Simulation summary

According to DFT (PBE), AlAs (aluminum arsenide) (+1.2% uniaxial strain along [001]) has a lowest zone-centre optic mode frequency (negative when imaginary) of 343.7 1/cm, an orientationally averaged electronic relative permittivity ε_r,∞ of 9.576 and an isotropically averaged refractive index n(λ → ∞) of 3.095. Measurements on unstrained AlAs (F-43m) find a refractive index of 3.18 (near the band-gap wavelength). Measurements on unstrained AlAs (sphalerite, F-43m) find an electronic permittivity of 8.16 (extrapolated to high frequency). According to DFT (r2SCAN), Zr3GeSn2 (Cm) has a calculated bandgap energy of 0.0 eV. At the DFT (PBE) level, Li2VNbO6 (R3) (remark: without LO-TO splitting) shows an ω_max(Γ) of 865 1/cm. At the r2SCAN+rVV10 level, Mo1 O8 W3 (P-6m2, no. 187) shows a ΔE_f of -2.1 eV atom⁻¹. At the DFT (PBE) level, Ga (Cmce) (+1.6% uniaxial strain along [010]) shows an average DOS within approximately ±0.2 eV of the Fermi level of 0.199 states/eV per atom. At the DFT (LDA) level, Al1 Ga1 Sb2 (R3m, no. 160) (-3% biaxial strain in the (0001) plane) shows a calculated bandgap energy of 0.4 eV. According to PET-OMat-S (machine-learned potential), Co1 Fe2 Mn1 (Imm2, no. 44) has a volume of 11 A^3/atom. According to rev-vdW-DF2, Sr2H2ClBr (P4mm) has a volume of 21 A^3/atom. According to HSE06@PBE, AlTaO4 (aluminum tantalate) (C2/m, no. 12) (+1.5% uniaxial strain along [010]) has a calculated bandgap energy of 5.9 eV. According to DFT (PBEsol), O6 Pb1 Y2 Zr1 (R32, no. 155) has a hole conductivity effective mass (directional harmonic mean) of 2.888 m_e. According to rVV10, Re2 Se1 Ta2 Te7 (P3m1, no. 156) has a ΔE_f of 0.0 eV atom⁻¹. According to DFT (PBE), monoclinic cobalt diantimonide (+1% uniaxial strain along [100]) has an average DOS within approximately ±0.4 eV of the Fermi level of 0.316 states/eV per atom, an energy difference ΔE with respect to the unstrained lattice of 0.945 meV/atom and an applied uniaxial stress (σ > 0 for tension) of 1.588 GPa. According to EAM (force field), Ag1 Zr3 (Pm-3m, no. 221) has a lowest zone-centre optic mode frequency (negative when imaginary) of 119.4 1/cm. At the DFT (PBE) level, β-Si3N4 (P63/m) (started as P63) shows a crystal density of 3.128 g/cm^3, an average nearest-neighbor distance of 1.745 Å, a unit-cell edge length a of 7.665 Å, a c-axis lattice parameter of 2.927 Å and a minimum Si–neighbor distance d_min of 1.743 Å. Measurements on Si3N4 (P63/m) find a density of 3.19 g/cm³ (β, x-ray diffraction) and a = 7.606, c = 2.909 Å (β). At the HSE06@PBE level, Li2 Nb1 O6 Ta1 (I4mm, no. 107) shows a calculated bandgap energy of 4.0 eV. At the DFT (PBE) level, Nb1 Ru2 Ta1 (I4/mmm, no. 139) (at 2.5 GPa) shows an average DOS within approximately ±0.2 eV of the Fermi level of 1.083 states/eV per atom and an average electron speed at the Fermi level of 4.114 10⁵ m/s. According to mBJ, calcite-type indium borate (-4.5% biaxial strain in the (10-10) plane) has a calculated lowest direct bandgap of 5.674 eV. According to DFT (PBEsol), BaNi2P2 (I4/mmm) (-2% biaxial strain in the (001) plane) has a volume of 18 A^3/atom. According to DFT (PBE), Hf1 O8 Zr3 (Pmm2, no. 25) (+1.6% biaxial strain in the (100) plane, other dimensions held) has an average nearest-neighbor distance of 2.074 Å, a shortest center-to-vertex distance in the Hf coordination polyhedron of 2.066 Å and a distance from Hf to its farthest first-shell neighbor of 2.080 Å. At the rev-vdW-DF2 level, SnPb4SSe4 (I4mm) shows a unit-cell edge length a of 4.315 Å, a c-axis lattice parameter of 30.50 Å, a crystal density of 7.574 g/cm^3, an average nearest-neighbor distance of 3.016 Å, a shortest center-to-vertex distance in the Pb coordination polyhedron of 2.957 Å and a distance from Pb to its farthest first-shell neighbor of 3.169 Å. According to hybrid DFT (HSE06), S2 Sc1 Tl1 (P63/mmc, no. 194) (-1.2% biaxial strain in the (10-10) plane) has a calculated lowest direct bandgap of 2.549 eV. According to rev-vdW-DF2, Fe1 Nb1 S4 (P-6m2, no. 187) (+4.5% biaxial strain in the (0001) plane) has a volume of 19 A^3/atom. According to revPBE, TaZr3C4 (P-6m2) (remark: doubtful) has an average DOS within approximately ±0.2 eV of the Fermi level of 0.239 states/eV per atom. According to DFT (PBEsol), Mg4 S1 Se1 Te2 (Pm, no. 6) has an electron effective mass of 0.21 m_e.